Computed values

compound & space group & functional & DOS near E$_{F}$ (about ±0.2 eV) [states/eV per atom] & avg. Fermi velocity v$_{F}$ [10⁵ m/s] \\
\hline
Heusler Cu$_{2}$InLu & Fm$\bar{3}$m, No. 225 & PBE & 0.352 & 7.006 \\